DFT results

Formula & Space group & Method & Result \\
\hline
Cs2SrYbSb2 & P-4m2 & r2SCAN+rVV10 & mean atoms-in-molecules (AIM) basin volume for Cs 45.1 Å^3; mean atoms-in-molecules (AIM) basin volume for Sr 22.1 Å^3; mean atoms-in-molecules (AIM) basin volume for Yb 23.1 Å^3; mean atoms-in-molecules (AIM) basin volume for Sb 64.3 Å^3 \\
BaPd2Al & R-3m & r2SCAN & mean atoms-in-molecules (AIM) basin volume for Ba 28.6 Å^3; mean atoms-in-molecules (AIM) basin volume for Pd 27.2 Å^3; mean atoms-in-molecules (AIM) basin volume for Al 12.2 Å^3 \\
C16H12O9 & P-1 & r2SCAN+rVV10 & mean atoms-in-molecules (AIM) basin volume for C 8.9 Å^3; mean atoms-in-molecules (AIM) basin volume for H 3.8 Å^3; mean atoms-in-molecules (AIM) basin volume for O 17.2 Å^3 \\
AgCuIn2Te4 & I-4 & r2SCAN+rVV10 & mean atoms-in-molecules (AIM) basin volume for Ag 25.2 Å^3; mean atoms-in-molecules (AIM) basin volume for Cu 17.2 Å^3; mean atoms-in-molecules (AIM) basin volume for In 24.8 Å^3; mean atoms-in-molecules (AIM) basin volume for Te 40.2 Å^3 \\